We ran DFT-PBEsol on the band of the antisymmetric N-H stretch of NH2 bonded to two Rh (2 modes per cell) at the reacting site after the step N2H4 → NH2* + NH2* (N2H4 dissociates at its N-N bond) on pristine Rh(111) slab (cell area 1.0 nm²) (remark: the product may have lower forms) and found that its average interatomic distance in the bonds that stretch is 1.027 Å.